Calculated properties

According to SevenNet-0 (machine-learned potential), Rb3KThSe4 (P1) has an energy of mixing from K4ThSe4 and Rb4ThSe4 in the C2/m structure of 2.390 meV/atom.
At the HISS level, neutral W on the Ti site in WTiB2 (No. 38) (28-atom cell) shows a density of states within about 0.4 eV of the Fermi level of 0.207 states/eV per atom.
According to GGA-PBEsol, the In3CuAgAu (110) surface (No. 12) (4.7 Å film) has a surface energy of 0.68 J/m².
According to GGA-PBEsol, neutral Sc on the Te site (site 2 of 3) in Sc4SiTe3 (No. 13) (32-atom cell) has a density of states within about 0.4 eV of the Fermi level of 0.576 states/eV per atom.